formula & case & functional & remark & change in adsorption energy from the clean surface (positive if weaker) [eV] \\
\hline
H2 adsorbed on Ru(0001) precovered with 1.3 dmpd per nm² & 1.59 nm² cell, dmpd: 2,4-dimethylpentadienyl & rev-vdW-DF2 & this method missed its lab check on clean surfaces; it may split as it lands; the clean surface's cell may differ in width & -0.01 \\